Computed values

O3 on the fluorinated rutile GeO2(110) surface carrying 5.6 terminal and 5.6 bridging F atoms per nm², not dissociated, surface concentration 0.93E14 cm-2 by r2SCAN+rVV10 => shortest non-bonded adsorbate O to surface F distance 2.83 Å, largest adsorption-induced change in O-O bond length 0.000 Å
a-In–Ga–Zn–O with cation ratio In:Ga:Zn = 3:2:1, O atom (bonded to 2 In and 1 Ga at 1.86 to 2.13 Å), quenched, defect-free, sample ID 7 by LAK on r2SCAN geometries (remark: such values missed their lab check; a learned potential made the glass) => ¹⁷O quadrupolar coupling constant C_Q 5.20 MHz
an O vacancy in amorphous In-Al-Zn oxide (In:Al:Zn = 3:1:2), mean over 5 sites with 3 In + 1 Zn around the O site, Fermi level at the conduction band minimum, against ½O2 by HSE06 (remark: a learned potential made the glass; not checked against measurements; some of its traps are shallow in r2SCAN, and may ionise in a larger cell) => formation energy of the defect in the 0 charge state 3.34 eV
rutile tin dioxide, Re atom occupying a Sn lattice site, spin-polarized, total moment 1 μB at charge state +2 and 2 μB at charge state +1 by DD-r2SCAN + one-dimensional multiphonon theory with HSE06 coupling (remark: other routes probably dominate; such values missed their lab check badly, and real capture can be far faster) => σ_n(T = 300 K) for direct multiphonon capture of an electron at a defect of charge +2 6.7e-22 cm²